When tetragonal YFe₈Al₄ (I4/mmm, tetragonal) is calculated with r2SCAN meta-GGA, the computed band gap E_g is 0.00 eV.